DFT results

r²SCAN+rVV10 run on CoAgAs (No. 189) finished: density ρ = 9.11 g/cm^3, formation energy ΔEcp relative to the most competing phases = 319 meV/atom, cohesive energy per atom = 3.57 eV atom⁻¹, electronic DOS g(EF) = 0.43 per eV per atom
GGA-PBEsol run on Co5AlSi2 (P4/mmm) finished: density ρ = 7.39 g/cm^3, formation energy ΔEcp relative to the most competing phases = 97 meV/atom, electronic DOS g(EF) = 0.58 per eV per atom
r²SCAN+rVV10 run on Cu2Zn3S4 (P63/mmc) finished: density ρ = 4.69 g/cm^3, formation energy ΔEcp relative to the most competing phases = 178 meV/atom, cohesive energy per atom = 3.39 eV atom⁻¹, electronic DOS g(EF) = 0.07 per eV per atom
r²SCAN run on CsBeVS3 (Cmcm) finished: density ρ = 3.61 g/cm^3, formation energy ΔEcp relative to the most competing phases = 45 meV/atom, cohesive energy per atom = 4.30 eV atom⁻¹
r²SCAN run on CuSi2 (I-4m2) finished: density ρ = 3.93 g/cm^3, cohesive energy per atom = 4.37 eV atom⁻¹, electronic DOS g(EF) = 0.138 per eV per atom
r²SCAN run on AlBO3 (C2/m) finished: density ρ = 3.70 g/cm^3, formation energy ΔEcp relative to the most competing phases = 136 meV/atom, cohesive energy per atom = 6.48 eV atom⁻¹
r²SCAN run on CaCd2Cl6 (Pnnm) finished: density ρ = 3.40 g/cm^3, formation energy ΔEcp relative to the most competing phases = 19 meV/atom, cohesive energy per atom = 3.15 eV atom⁻¹
r²SCAN+rVV10 run on MgGa2TiO6 (No. 2) finished: density ρ = 4.73 g/cm^3, formation energy ΔEcp relative to the most competing phases = 35 meV/atom, cohesive energy per atom = 5.68 eV atom⁻¹
r²SCAN run on Zr3TaRe4 (No. 229) finished: density ρ = 14.36 g/cm^3, formation energy ΔEcp relative to the most competing phases = 106 meV/atom, cohesive energy per atom = 7.19 eV atom⁻¹, electronic DOS g(EF) = 0.57 per eV per atom
r²SCAN+U run on Mg2VO3 (No. 12) finished: density ρ = 4.27 g/cm^3, formation energy ΔEcp relative to the most competing phases = 4 meV/atom
r²SCAN+rVV10 run on Ge3Se4 (P-1) finished: density ρ = 4.55 g/cm^3, formation energy ΔEcp relative to the most competing phases = 9 meV/atom, cohesive energy per atom = 3.54 eV atom⁻¹
r²SCAN run on VMoCoAgZnSi (No. 129) finished: density ρ = 8.13 g/cm^3, formation energy ΔEcp relative to the most competing phases = 242 meV/atom, cohesive energy per atom = 4.09 eV atom⁻¹, electronic DOS g(EF) = 0.63 per eV per atom
r²SCAN+U+rVV10 run on Mn2WO7 (No. 14) finished: density ρ = 6.57 g/cm^3, formation energy ΔEcp relative to the most competing phases = 68 meV/atom
r²SCAN run on NiPd2Zn (I4/mmm) finished: density ρ = 10.44 g/cm^3, formation energy ΔEcp relative to the most competing phases = 76 meV/atom, cohesive energy per atom = 3.86 eV atom⁻¹, electronic DOS g(EF) = 0.41 per eV per atom
GGA-PBEsol run on TiNb3Fe4Al16 (No. 123) finished: density ρ = 4.73 g/cm^3, formation energy ΔEcp relative to the most competing phases = 39 meV/atom, electronic DOS g(EF) = 0.67 per eV per atom
r²SCAN run on Sr3YFeN4 (P21/c) finished: density ρ = 4.99 g/cm^3, formation energy ΔEcp relative to the most competing phases = 80 meV/atom, cohesive energy per atom = 4.68 eV atom⁻¹